β-Si3N4 (P63/m), interstitial platinum (Pt_i), charge +1, spin 1/2, about Ci symmetry, nucleus: N with 3 Si at 1.77 Å and 1 Pt at 2.40 Å, 2.4 Å from the atom with the most spin, mean of 4 alike by hybrid DFT (HSE06) → isotropic ¹⁴N hfcc 17.9 MHz, ¹⁴N anisotropic hyperfine constant b (A∥ = a + 2b) 4.11 MHz, ¹⁴N NQCC -0.93 MHz, EFG asymmetry parameter η 0.39, ∫(ρ↑ − ρ↓) dV over the atom's Voronoi cell 0.075 electrons, s-orbital spin population in the atom's PAW sphere 0.006 electrons
GaN, boron–nitrogen defect pair (B_Ga–N_i), charge +1, spin 1, about Cs symmetry, nucleus: N with 4 Ga at 1.89 to 1.94 Å, 2.77 Å from the atom with the most spin by DD-PBE0 on HSE06 geometries → isotropic ¹⁴N hfcc 4.46 MHz, ¹⁴N anisotropic hyperfine constant b (A∥ = a + 2b) 1.21 MHz, ¹⁴N NQCC 0.47 MHz, ∫(ρ↑ − ρ↓) dV over the atom's Voronoi cell 0.044 electrons
AlN, phosphorus incorporated on the nitrogen sublattice (P_N), charge +3, spin 1/2, about C1 symmetry, nucleus: N with 4 Al at 1.83 to 1.91 Å, 3.19 Å from the atom with the most spin, mean of 2 alike by PBEsol on HSE06 geometries (remark: a lower, rearranged state exists) → isotropic ¹⁴N hfcc 6.21 MHz, ¹⁴N anisotropic hyperfine constant b (A∥ = a + 2b) 4.04 MHz, ¹⁴N NQCC 0.42 MHz, ∫(ρ↑ − ρ↓) dV over the atom's Voronoi cell 0.079 electrons